Relaxed structures from a DFT study of an O vacancy near the interface of amorphous ZrO2 on amorphous Al2O3

They can include metastable forms and reference structures, such as a clean host or a free molecule. Learned potentials proposed many of the starting structures, and made any amorphous part.

A reaction's end (Al52H2O157Zr40), relaxed in r2SCAN:
251
Lattice="11 0 0 0 11 0 0 0 23.5601" pbc="T T T"
O 0.703 4.503 0.128
Al 3.28 7.127 0.07
Zr 0.02 6.552 0.152
Zr 4.62 2.245 0.412
Zr 1.112 9.455 0.376
O 9.605 3.09 0.509
O 3.72 5.399 0.535
O 7.084 7.241 0.513
O 2.309 0.139 0.571
Zr 8.125 1.781 0.822
O 10.095 8.279 1.046
Zr 4.474 9.974 1.037
Zr 8.034 8.908 1.064
O 1.669 7.538 1.255
O 4.373 7.761 1.407
O 8.595 10.926 1.414
O 7.433 4.966 1.592
O 0.845 1.93 1.653
O 6.304 9.809 1.761
Zr 5.343 5.774 1.866
O 4.331 1.062 1.984
O 4.993 3.654 1.988
Zr 10.991 3.794 2.148
O 10.217 5.855 2.108
O 0.766 9.788 2.391
O 6.952 1.599 2.58
O 3.334 9.856 2.712
Zr 2.075 0.582 2.761
O 1.611 4.3 3.058
Zr 10.638 8.028 3.055
O 8.487 8.924 3.116
Zr 2.97 7.913 3.244
Zr 8.274 5.325 3.403
O 3.93 6.124 3.362
O 6.635 6.691 3.362
Zr 7.403 10.766 3.456
Zr 5.171 2.363 3.576
O 9.479 3.581 3.562
O 1.252 7.036 3.894
O 3.29 1.569 4.117
O 9.067 0.713 4.186
O 6.924 3.9 4.202
O 9.381 6.941 4.391
O 0.967 0.736 4.462
O 6.03 9.547 4.459
Zr 2.64 4.986 4.598
O 4.381 3.888 4.677
Zr 7.44 7.933 4.869
Zr 8.342 2.477 5.01
O 10.899 8.945 4.961
O 6.478 1.406 5.121
O 3.415 8.362 5.17
Zr 10.4 10.817 5.518
O 1.792 3.394 5.648
O 8.457 9.656 5.64
O 7.506 5.957 5.674
Zr 2.325 1.403 5.975
Zr 5.803 4.728 5.957
Zr 10.871 7.142 6.076
O 1.567 5.913 6.156
Zr 4.756 9.44 6.153
O 4.138 0.409 6.299
O 10.015 1.947 6.268
O 10.173 5.164 6.294
O 4.129 5.89 6.404
O 7.676 3.445 6.696
O 6.486 8.298 6.66
O 1.287 10.853 6.773
O 4.84 3.251 7.179
Zr 0.729 4.126 7.227
Zr 5.742 1.418 7.44
Zr 8.458 5.23 7.516
O 1.086 8.076 7.456
O 7.774 0.804 7.632
Zr 2.872 6.886 7.632
O 9.344 7.323 7.637
Zr 7.8 9.693 7.575
O 9.918 10.451 7.582
O 1.556 2.319 7.917
O 6.382 5.316 7.929
O 5.812 10.352 7.927
O 3.733 8.733 7.987
Zr 9.554 1.597 8.248
O 9.978 3.729 8.419
O 1.56 5.45 8.55
Zr 0.744 9.862 8.462
O 3.98 1.008 8.906
Zr 5.081 4.243 9.018
O 6.165 2.438 9.21
O 4.049 6.104 9.419
O 0.016 0.747 9.528
O 8.512 5.578 9.537
O 8.373 9.296 9.494
Zr 4.311 10.051 9.551
Zr 2.224 1.784 9.8
O 3.223 3.636 9.758
O 2.176 10.412 9.847
Zr 9.427 7.441 9.883
O 0.024 8.703 10.021
O 8.913 2.138 10.112
O 5.783 8.496 10.18
Zr 2.125 5.298 10.524
O 2.199 7.346 10.489
O 0.828 3.67 10.609
Zr 9.543 4.05 10.585
O 5.84 10.973 10.69
O 5.585 4.067 11.05
O 10.579 5.982 10.984
Zr 5.597 1.913 11.101
Zr 4.449 7.292 11.109
Zr 7.281 9.622 11.201
O 3.679 9.143 11.431
Zr 10.183 0.872 11.467
O 3.682 1.618 11.47
O 8.411 7.824 11.586
Zr 1.529 8.962 11.591
O 1.269 1.455 11.8
O 8.227 0.339 11.96
O 8.203 4.444 12.112
O 3.371 5.782 12.22
O 6.138 6.577 12.245
O 10.15 2.769 12.267
Al 6.491 4.844 12.282
O 10.952 10.159 12.308
Al 0.851 3.223 12.36
H 10.986 7.821 12.728
Al 10.557 6.275 12.751
Al 2.719 1.246 12.935
O 6.468 2.117 12.928
H 1.9 7.614 13.018
O 0.677 4.915 13.121
Al 7.519 7.359 13.133
O 6.972 9.12 13.194
O 2.131 10.449 13.422
Al 8.119 1.359 13.517
O 2.197 2.972 13.527
O 8.987 6.263 13.679
O 4.245 0.676 13.835
Al 3.014 6.553 13.821
O 9.828 0.772 13.874
O 6.594 4.597 14.045
O 3.771 8.209 14.142
Al 0.335 10.703 14.063
Al 8.367 4.549 14.155
Al 5.632 1.554 14.407
Al 3.627 10.026 14.438
O 8.64 2.833 14.477
O 7.044 0.501 14.731
O 4.467 5.888 14.749
Al 1.544 4.137 14.82
O 6.811 7.337 14.94
Al 6.891 9.736 14.861
O 0.888 1.219 15.058
Al 10.237 2.143 15.085
O 2.012 5.869 15.201
Al 5.01 7.575 15.266
O 10.842 3.87 15.43
Al 5.44 4.599 15.355
O 10.846 9.657 15.399
O 5.249 9.554 15.527
O 5.233 2.811 15.601
O 8.261 9.201 15.841
O 8.426 5.206 15.98
O 3.093 10.803 15.959
Al 8.22 7.334 16.108
Al 2.212 1.344 16.217
O 2.39 3.213 16.153
O 9.994 7.086 16.365
O 9.678 1.245 16.515
Al 10.243 5.193 16.588
Al 9.354 10.441 16.551
Al 0.072 8.462 16.68
O 4.349 7.399 16.897
Al 2.276 6.256 16.968
O 5.876 4.892 17.092
Al 4.381 10.307 17.189
O 1.641 7.92 17.327
Al 5.519 2.407 17.371
O 5.311 0.741 17.523
Al 7.662 4.657 17.526
O 0.731 5.495 17.499
O 7.263 2.851 17.559
O 7.37 7.177 17.693
Al 8.541 1.672 17.764
O 10.366 9.693 17.818
O 8.052 10.992 17.819
O 2.486 1.556 17.924
Al 2.53 3.397 17.95
O 9.593 4.37 18.098
O 3.201 5.186 18.053
Al 5.633 7.648 18.053
O 5.555 9.364 18.257
O 2.985 10.075 18.385
O 4.397 3.173 18.599
Al 4.902 4.987 18.645
Al 2.152 8.655 18.866
Al 6.919 10.251 18.912
O 1.159 3.549 19.124
Al 0.151 5.056 19.196
O 9.146 2.068 19.342
O 7.631 5.122 19.262
Al 2.683 0.508 19.436
O 5.315 6.582 19.385
Al 10.698 10.373 19.426
Al 8.028 6.958 19.466
O 9.761 6.844 19.638
O 0.853 0.637 19.724
O 7.688 8.846 19.71
Al 8.82 3.845 19.789
O 0.699 8.986 19.837
O 1.146 6.243 20.133
O 3.065 7.918 20.154
O 6.707 0.43 20.288
Al 0.98 2.308 20.378
O 2.733 1.998 20.469
O 5.347 4.428 20.456
Al 3.968 3.207 20.572
Al 0.026 7.547 20.589
O 9.454 10.788 20.577
Al 8.266 1.284 20.728
O 10.264 4.256 20.736
O 3.742 10.635 20.755
Al 2.701 6.309 20.993
O 7.841 3.051 21.072
Al 5.714 6.078 21.19
O 7.271 6.949 21.183
O 2.976 4.523 21.33
Al 5.268 0.284 21.442
Al 7.243 8.688 21.411
Al 3.958 8.881 21.379
O 5.055 2.218 21.59
O 5.657 9.36 21.697
Al 6.367 3.459 21.847
O 4.315 6.949 21.942
O 0.417 2.4 22.085
O 0.048 8.06 22.293
Al 9.511 10.619 22.328
O 8.449 1.003 22.496
Al 10.322 3.847 22.543
O 6.356 5.066 22.61
O 1.934 6.346 22.638
O 8.391 9.284 22.601
O 9.39 5.495 22.94
O 3.096 8.921 23.032
Al 2.467 4.539 23.099
O 0.048 10.951 23.074
O 5.09 0.345 23.223
O 2.736 2.766 23.42
Al 1.248 1.521 23.48
O 6.569 2.693 23.503
Al 7.728 5.698 23.526

A reaction's end (Al52H2O157Zr40), relaxed in r2SCAN:
251
Lattice="11 0 0 0 11 0 0 0 23.5601" pbc="T T T"
O 0.698 4.495 0.136
Al 3.273 7.122 0.086
Zr 0.013 6.545 0.164
Zr 4.621 2.238 0.42
Zr 1.105 9.452 0.379
O 9.601 3.081 0.514
O 7.071 7.238 0.505
O 2.305 0.136 0.568
O 3.718 5.397 0.552
Zr 8.121 1.772 0.819
Zr 4.476 9.97 1.047
O 10.088 8.277 1.05
Zr 8.025 8.902 1.07
O 1.657 7.538 1.271
O 4.37 7.76 1.418
O 8.595 10.918 1.407
O 7.43 4.973 1.591
O 0.845 1.931 1.654
O 6.304 9.806 1.769
Zr 5.348 5.778 1.873
O 4.329 1.057 1.988
O 4.995 3.655 1.995
O 10.211 5.851 2.112
Zr 10.996 3.791 2.156
O 0.759 9.801 2.389
O 6.948 1.596 2.574
O 3.329 9.856 2.72
Zr 2.082 0.589 2.757
O 1.616 4.312 3.06
Zr 10.641 8.045 3.055
O 8.494 8.931 3.118
Zr 2.976 7.918 3.265
Zr 8.287 5.339 3.396
O 3.94 6.131 3.375
O 6.646 6.703 3.365
Zr 7.419 10.773 3.468
Zr 5.184 2.371 3.583
O 9.488 3.596 3.57
O 1.251 7.053 3.916
O 3.301 1.581 4.114
O 9.083 0.745 4.164
O 6.936 3.915 4.206
O 0.973 0.764 4.447
O 9.391 6.954 4.392
O 6.033 9.556 4.455
Zr 2.656 4.985 4.601
O 4.398 3.894 4.695
Zr 7.453 7.944 4.871
Zr 8.354 2.497 5.015
O 10.896 8.966 4.959
O 6.498 1.418 5.123
O 3.429 8.375 5.183
Zr 10.406 10.846 5.501
O 1.796 3.406 5.647
O 8.447 9.707 5.617
O 7.523 5.975 5.685
Zr 2.34 1.423 5.966
Zr 5.827 4.745 5.973
Zr 10.905 7.156 6.064
O 1.604 5.923 6.163
Zr 4.776 9.47 6.153
O 4.149 0.439 6.313
O 10.025 1.962 6.267
O 10.202 5.179 6.292
O 4.165 5.913 6.426
O 7.696 3.466 6.704
O 6.507 8.323 6.662
O 1.301 10.871 6.741
O 4.858 3.284 7.2
Zr 0.751 4.149 7.234
O 1.113 8.102 7.444
Zr 5.761 1.454 7.468
Zr 8.49 5.257 7.526
Zr 2.905 6.919 7.637
O 9.379 7.342 7.626
Zr 7.82 9.72 7.569
O 9.931 10.473 7.561
O 7.79 0.831 7.658
O 1.581 2.332 7.917
O 5.831 10.377 7.924
O 6.421 5.335 7.953
O 3.763 8.762 7.98
Zr 9.569 1.629 8.254
O 10.01 3.755 8.421
Zr 0.759 9.9 8.428
O 1.567 5.494 8.557
O 4.045 1.067 8.929
Zr 5.095 4.283 9.037
O 6.208 2.49 9.222
O 4.073 6.137 9.437
O 0.012 0.754 9.523
O 8.584 5.615 9.55
O 8.402 9.304 9.48
Zr 4.333 10.09 9.542
Zr 2.243 1.822 9.805
O 3.229 3.676 9.78
O 2.208 10.473 9.78
Zr 9.489 7.462 9.889
O 0.076 8.747 10.015
O 8.951 2.185 10.124
O 5.784 8.524 10.185
Zr 2.093 5.358 10.527
O 2.269 7.423 10.474
O 0.855 3.668 10.611
Zr 9.604 4.093 10.615
O 5.868 10.992 10.678
O 10.694 6.026 11.012
Zr 5.597 1.929 11.091
O 5.581 4.087 11.073
Zr 4.456 7.338 11.125
Zr 7.308 9.635 11.186
O 3.682 9.214 11.449
Zr 10.17 0.902 11.466
O 3.689 1.603 11.479
Zr 1.54 9.044 11.55
O 8.465 7.846 11.564
O 1.277 1.435 11.79
O 8.214 0.37 11.937
O 8.231 4.467 12.099
O 3.324 5.838 12.223
O 6.171 6.6 12.229
O 10.185 2.79 12.277
Al 6.521 4.867 12.275
O 10.91 10.132 12.295
Al 0.895 3.207 12.364
Al 10.849 6.424 12.818
Al 2.718 1.218 12.937
O 6.43 2.104 12.937
O 0.756 4.857 13.15
Al 7.597 7.354 13.111
O 7.026 9.112 13.169
O 2.088 10.411 13.404
Al 8.087 1.364 13.515
O 2.23 2.913 13.543
O 9.103 6.306 13.65
O 9.806 0.788 13.837
O 4.201 0.636 13.869
Al 3.032 6.379 13.875
O 6.662 4.625 14.028
Al 8.445 4.578 14.101
O 3.624 8.102 14.06
Al 0.275 10.694 14.051
Al 5.601 1.518 14.414
Al 3.576 9.968 14.413
O 8.634 2.843 14.452
H 1.057 7.943 14.593
O 7.022 0.471 14.717
O 4.518 5.844 14.715
Al 1.543 4.049 14.844
Al 6.877 9.7 14.837
O 6.815 7.332 14.911
O 0.862 1.195 15.05
Al 10.211 2.134 15.076
Al 4.989 7.556 15.195
H 1.505 8.195 15.16
Al 5.517 4.586 15.339
O 2.069 5.747 15.258
O 10.832 3.848 15.441
O 5.186 9.477 15.395
O 10.717 9.731 15.425
O 5.249 2.821 15.569
O 8.202 9.19 15.88
O 8.434 5.214 15.969
O 3.009 10.688 15.956
Al 8.217 7.321 16.1
Al 2.178 1.272 16.228
O 2.379 3.131 16.173
O 9.997 7.092 16.367
O 9.639 1.241 16.501
Al 10.236 5.19 16.586
Al 0.081 8.474 16.647
Al 9.327 10.428 16.56
O 4.342 7.382 16.842
Al 2.262 6.22 17.009
O 5.881 4.887 17.086
Al 4.326 10.266 17.176
Al 5.506 2.386 17.334
O 5.253 0.72 17.357
O 1.62 7.883 17.383
Al 7.667 4.65 17.519
O 0.714 5.47 17.513
O 7.245 2.837 17.554
O 7.366 7.147 17.686
Al 8.526 1.666 17.764
O 10.362 9.684 17.827
O 8.035 10.988 17.835
O 2.468 1.494 17.937
Al 2.529 3.339 17.959
Al 5.624 7.619 18.011
O 9.571 4.356 18.094
O 3.195 5.146 18.075
O 5.561 9.349 18.192
O 2.981 10.04 18.414
O 4.4 3.131 18.585
Al 4.904 4.958 18.641
Al 2.125 8.634 18.901
Al 6.919 10.209 18.91
O 1.147 3.519 19.122
Al 0.141 5.032 19.203
O 9.137 2.054 19.341
O 7.613 5.101 19.263
O 5.303 6.572 19.363
Al 10.68 10.354 19.434
Al 2.664 0.477 19.46
Al 8.011 6.933 19.463
O 9.742 6.819 19.651
O 7.671 8.816 19.712
O 0.838 0.612 19.754
Al 8.804 3.827 19.788
O 0.677 8.971 19.868
O 1.13 6.219 20.149
O 3.048 7.9 20.178
O 6.68 0.411 20.267
Al 0.966 2.291 20.386
O 5.325 4.416 20.448
O 2.723 1.984 20.47
Al 3.954 3.194 20.581
Al 0.005 7.523 20.601
O 9.428 10.769 20.577
Al 8.245 1.264 20.718
O 10.25 4.232 20.737
O 3.729 10.618 20.773
Al 2.687 6.292 21.008
O 7.818 3.03 21.06
Al 5.698 6.065 21.182
O 7.258 6.927 21.185
O 2.965 4.509 21.347
Al 5.26 0.268 21.447
Al 7.234 8.664 21.419
Al 3.95 8.861 21.395
O 5.045 2.205 21.594
O 5.651 9.346 21.698
Al 6.356 3.446 21.848
O 4.311 6.936 21.949
O 0.415 2.393 22.094
O 0.035 8.041 22.303
Al 9.496 10.61 22.33
O 8.429 0.992 22.489
Al 10.317 3.839 22.55
O 6.345 5.053 22.602
O 8.382 9.27 22.604
O 1.931 6.338 22.655
O 9.384 5.486 22.941
O 3.093 8.911 23.045
Al 2.465 4.533 23.116
O 0.037 10.942 23.072
O 5.092 0.336 23.227
O 2.737 2.76 23.431
Al 1.246 1.516 23.483
O 6.565 2.689 23.504
Al 7.717 5.694 23.515

A reaction's end (Al52H2O157Zr40), relaxed in r2SCAN:
251
Lattice="11 0 0 0 11 0 0 0 23.5601" pbc="T T T"
O 0.704 4.502 0.129
Al 3.28 7.127 0.07
Zr 0.02 6.551 0.152
Zr 4.62 2.244 0.412
Zr 1.113 9.454 0.377
O 9.606 3.089 0.509
O 3.72 5.399 0.537
O 7.084 7.241 0.512
O 2.309 0.138 0.572
Zr 8.125 1.779 0.822
O 10.095 8.278 1.046
Zr 4.475 9.973 1.038
Zr 8.034 8.907 1.065
O 1.669 7.537 1.256
O 4.373 7.76 1.407
O 8.596 10.925 1.414
O 7.433 4.966 1.592
O 0.845 1.929 1.654
O 6.305 9.808 1.762
Zr 5.343 5.774 1.867
O 4.331 1.061 1.984
O 4.993 3.653 1.988
Zr 10.991 3.793 2.148
O 10.217 5.854 2.108
O 0.766 9.788 2.391
O 6.952 1.598 2.58
O 3.334 9.855 2.713
Zr 2.075 0.581 2.761
O 1.611 4.299 3.059
Zr 10.638 8.028 3.055
O 8.488 8.924 3.117
Zr 2.97 7.912 3.245
Zr 8.275 5.325 3.403
O 3.93 6.123 3.362
O 6.635 6.691 3.362
Zr 7.403 10.765 3.458
Zr 5.171 2.362 3.576
O 9.479 3.581 3.563
O 1.252 7.036 3.895
O 3.29 1.568 4.118
O 9.068 0.713 4.185
O 6.924 3.899 4.202
O 9.381 6.94 4.391
O 0.967 0.735 4.462
O 6.029 9.546 4.46
Zr 2.641 4.985 4.598
O 4.381 3.887 4.677
Zr 7.441 7.932 4.869
Zr 8.342 2.477 5.01
O 10.899 8.944 4.962
O 6.479 1.404 5.12
O 3.415 8.361 5.171
Zr 10.4 10.817 5.518
O 1.794 3.393 5.649
O 8.455 9.658 5.639
O 7.506 5.956 5.675
Zr 2.326 1.402 5.976
Zr 5.804 4.727 5.957
Zr 10.872 7.142 6.076
O 1.568 5.912 6.156
Zr 4.757 9.439 6.154
O 4.138 0.408 6.3
O 10.015 1.947 6.268
O 10.173 5.163 6.295
O 4.13 5.89 6.405
O 7.676 3.444 6.696
O 6.486 8.297 6.66
O 1.287 10.852 6.774
O 4.841 3.251 7.179
Zr 0.729 4.125 7.228
Zr 5.741 1.417 7.442
Zr 8.458 5.23 7.516
O 1.087 8.075 7.456
O 7.773 0.804 7.634
Zr 2.873 6.885 7.633
O 9.344 7.323 7.637
Zr 7.8 9.693 7.575
O 9.918 10.451 7.582
O 1.556 2.318 7.917
O 6.382 5.315 7.929
O 5.812 10.351 7.928
O 3.734 8.732 7.987
Zr 9.554 1.597 8.248
O 9.978 3.728 8.419
Zr 0.743 9.861 8.462
O 1.561 5.449 8.55
O 3.981 1.008 8.906
Zr 5.082 4.243 9.018
O 6.165 2.438 9.211
O 4.049 6.103 9.421
O 0.015 0.746 9.529
O 8.511 5.577 9.537
O 8.372 9.295 9.494
Zr 4.311 10.05 9.552
Zr 2.224 1.783 9.801
O 3.223 3.634 9.759
O 2.176 10.412 9.846
Zr 9.426 7.441 9.884
O 0.024 8.702 10.021
O 8.913 2.138 10.113
O 5.783 8.496 10.181
Zr 2.126 5.297 10.525
O 2.198 7.346 10.489
O 0.828 3.669 10.61
Zr 9.542 4.05 10.585
O 5.839 10.973 10.691
O 10.578 5.982 10.985
Zr 5.596 1.913 11.102
O 5.585 4.067 11.05
Zr 4.449 7.292 11.111
Zr 7.281 9.622 11.202
O 3.678 9.142 11.432
Zr 10.182 0.872 11.468
O 3.681 1.617 11.471
O 8.411 7.824 11.587
Zr 1.528 8.961 11.591
O 1.268 1.454 11.801
O 8.226 0.339 11.96
O 8.202 4.443 12.112
O 3.37 5.781 12.221
O 6.137 6.576 12.246
O 10.149 2.769 12.268
Al 6.491 4.844 12.283
O 10.951 10.158 12.308
Al 0.851 3.222 12.36
H 10.986 7.82 12.732
Al 10.556 6.274 12.752
Al 2.717 1.246 12.937
O 6.466 2.116 12.929
H 1.902 7.613 13.015
O 0.676 4.915 13.123
Al 7.518 7.359 13.134
O 6.971 9.119 13.195
O 2.13 10.448 13.422
Al 8.118 1.359 13.518
O 2.197 2.972 13.527
O 8.986 6.263 13.68
O 4.242 0.676 13.838
Al 3.015 6.552 13.822
O 9.827 0.772 13.874
O 6.593 4.597 14.046
O 3.771 8.208 14.144
Al 0.335 10.702 14.063
Al 8.367 4.548 14.156
Al 5.631 1.553 14.409
Al 3.626 10.025 14.439
O 8.639 2.832 14.477
O 7.043 0.5 14.732
Al 1.543 4.136 14.82
O 4.466 5.888 14.751
O 6.811 7.337 14.941
Al 6.891 9.735 14.862
O 0.887 1.218 15.057
Al 10.236 2.142 15.085
O 2.011 5.868 15.202
Al 5.01 7.575 15.267
O 10.841 3.869 15.431
Al 5.44 4.6 15.356
O 10.845 9.656 15.4
O 5.248 9.554 15.528
O 5.233 2.811 15.601
O 8.26 9.201 15.842
O 8.425 5.205 15.981
O 3.09 10.8 15.961
Al 8.219 7.333 16.109
Al 2.211 1.342 16.218
O 2.389 3.211 16.154
O 9.993 7.085 16.365
O 9.677 1.244 16.516
Al 10.242 5.192 16.589
Al 9.354 10.44 16.552
Al 0.072 8.461 16.68
O 4.351 7.401 16.899
Al 2.273 6.255 16.968
O 5.876 4.891 17.093
Al 4.381 10.306 17.19
O 1.641 7.919 17.327
Al 5.518 2.407 17.371
O 5.308 0.742 17.52
Al 7.662 4.656 17.526
O 0.729 5.494 17.5
O 7.262 2.85 17.559
O 7.371 7.176 17.694
Al 8.54 1.671 17.765
O 10.365 9.693 17.819
O 8.052 10.991 17.82
O 2.484 1.555 17.925
Al 2.529 3.396 17.95
O 9.591 4.369 18.099
O 3.201 5.185 18.052
Al 5.634 7.649 18.055
O 5.557 9.365 18.259
O 2.986 10.074 18.387
O 4.396 3.173 18.6
Al 4.901 4.987 18.645
Al 2.152 8.654 18.866
Al 6.922 10.248 18.915
O 1.158 3.549 19.125
Al 0.15 5.057 19.198
O 9.146 2.067 19.342
O 7.631 5.12 19.263
Al 2.683 0.507 19.437
O 5.315 6.581 19.386
Al 10.698 10.372 19.426
Al 8.029 6.956 19.467
O 9.762 6.84 19.638
O 0.853 0.636 19.725
O 7.691 8.843 19.712
Al 8.82 3.843 19.79
O 0.699 8.984 19.837
O 1.147 6.242 20.134
O 3.065 7.917 20.154
O 6.708 0.429 20.289
Al 0.98 2.308 20.379
O 2.733 1.997 20.47
O 5.347 4.427 20.456
Al 3.968 3.206 20.572
Al 0.027 7.546 20.59
O 9.453 10.786 20.577
Al 8.267 1.283 20.729
O 10.263 4.255 20.736
O 3.742 10.634 20.756
Al 2.702 6.308 20.994
O 7.84 3.05 21.072
Al 5.714 6.077 21.191
O 7.271 6.946 21.184
O 2.976 4.522 21.331
Al 5.268 0.283 21.443
Al 7.243 8.685 21.413
Al 3.958 8.88 21.38
O 5.055 2.216 21.59
O 5.658 9.358 21.697
Al 6.367 3.458 21.848
O 4.315 6.948 21.943
O 0.418 2.399 22.085
O 0.048 8.059 22.293
Al 9.511 10.617 22.328
O 8.45 1.002 22.496
Al 10.322 3.846 22.544
O 6.356 5.064 22.611
O 1.934 6.345 22.639
O 8.391 9.283 22.602
O 9.39 5.494 22.94
O 3.097 8.921 23.033
Al 2.467 4.538 23.099
O 0.048 10.95 23.074
O 5.091 0.344 23.223
O 2.736 2.765 23.421
Al 1.248 1.52 23.48
O 6.569 2.692 23.503
Al 7.728 5.698 23.526
